Simulation summary

hybrid DFT (HSE06) predicts that Ti-site Ni in BST50 in I4mm (site fraction 1/6) has a calculated highest occupied to lowest unoccupied eigenvalue gap of 0.991 eV.

DFT (LDA) predicts that the SnSi2 (110) surface in I4_1/amd (3.5 Å thick film) has a WF of 4.63 eV.